Simulation summary

FeRuZrSc(110) surface (space group No. 216), 6.7 Å slab | PBEsol | density of states within about 0.2 eV of the Fermi energy 1.205 states/eV per atom | degree of spin polarisation around EF -46.70 % | largest local spin magnetic moment μ_spin 2.045 μ_B
Al2IrSc(001) surface (space group No. 63), 10.5 Å slab | PBEsol | density of states within about 0.2 eV of the Fermi energy 0.534 states/eV per atom
InPd2Hf(110) surface (space group No. 123), 4.7 Å slab | r2SCAN+SOC (remark: doubtful) | density of states within about 0.2 eV of the Fermi energy 0.762 states/eV per atom
IrB(11-20) surface (space group No. 187), 4.5 Å slab | r2SCAN+SOC | density of states within about 0.2 eV of the Fermi energy 0.551 states/eV per atom
AlWTi2(110) surface (space group No. 123), 6.8 Å slab | r2SCAN+rVV10 | density of states within about 0.2 eV of the Fermi energy 1.155 states/eV per atom
Ag2Y3Si4(010) surface (space group No. 12), 4.2 Å slab | LDA | density of states within about 0.2 eV of the Fermi energy 0.544 states/eV per atom
CaIrP (space group P213), (001) surface, 12.3 Å film | HSE12s | density of states within about 0.2 eV of the Fermi energy 0.399 states/eV per atom
AgAu5Sc6(010) surface (space group No. 65), 21.5 Å slab | PBEsol | density of states within about 0.2 eV of the Fermi energy 0.855 states/eV per atom
GaZnAg2Ca4(11-20) surface (space group No. 166), 12.8 Å slab | HSE06 | density of states within about 0.2 eV of the Fermi energy 0.507 states/eV per atom
In8Co(10-10) surface (space group No. 189), 13.5 Å slab | HSE06 | density of states within about 0.2 eV of the Fermi energy 0.399 states/eV per atom
CuNiRhTa (space group No. 119) | HSE12s | density of states within about 0.2 eV of the Fermi energy 0.391 states/eV per atom | average vF 5.850 10⁵ m/s
SrPdSb, (11-20) film, about 9 Å thick (on the ordered crystal's own axes), with P for the outermost Sb | MS-PBEl | density of states within about 0.2 eV of the Fermi energy 0.746 states/eV per atom
AlPt2Ba2(11-20) surface (space group No. 166), 8.7 Å slab | HISS | density of states within about 0.2 eV of the Fermi energy 0.597 states/eV per atom
AlCuTi(11-20) surface (space group No. 187), 8.4 Å slab | r2SCAN+rVV10 | density of states within about 0.2 eV of the Fermi energy 0.921 states/eV per atom
Ti2RuSi2, (100) film, about 9 Å thick (on the ordered crystal's own axes) | MS1 | density of states within about 0.2 eV of the Fermi energy 0.642 states/eV per atom
La2Mg3Sr(110) surface (space group No. 123), 5.6 Å slab | PBEsol (remark: doubtful) | density of states within about 0.2 eV of the Fermi energy 0.826 states/eV per atom
D022 Pt3V | vdW-DF-cx | density of states within about 0.2 eV of the Fermi energy 0.906 states/eV per atom | average vF 3.127 10⁵ m/s | degree of spin polarisation around EF 27.00 % | largest local spin magnetic moment μ_spin 0.500 μ_B; vs observed: Pt3V (phase not stated): ordered moment = 1 μB (for V, 1.7 K, atomically ordered)
NiS2, (100) film, about 9 Å thick, with Te for the outermost S | r²SCAN | density of states within about 0.2 eV of the Fermi energy 0.661 states/eV per atom
ordered Hf0.2Zr0.8Zn(110) surface (space group No. 123), 7.0 Å slab | PBEsol | density of states within about 0.2 eV of the Fermi energy 1.053 states/eV per atom
GdNi4As2 (space group P42/mnm), (100) surface, 7.2 Å film | PBEsol+SOC | density of states within about 0.2 eV of the Fermi energy 1.102 states/eV per atom | largest local spin magnetic moment μ_spin 6.741 μ_B | max. abs. orbital moment on a single atom 0.088 μ_B
NpOS (space group P4/nmm), (100) surface, 3.7 Å film | PBEsol (remark: doubtful) | density of states within about 0.2 eV of the Fermi energy 2.157 states/eV per atom | degree of spin polarisation around EF 100 %
Zn4CuHf5(101) surface (space group No. 123), 9.5 Å slab | r2SCAN+SOC | density of states within about 0.2 eV of the Fermi energy 0.880 states/eV per atom
Ni2PtTi2, (100)-cut slab, film thickness ~10 Å, plane indexed on the ordered lattice, Pd replacing the outermost Ni atoms | r²SCAN | density of states within about 0.2 eV of the Fermi energy 0.589 states/eV per atom
hcp Sn | rVV10 | density of states within about 0.2 eV of the Fermi energy 0.523 states/eV per atom | average vF 12.09 10⁵ m/s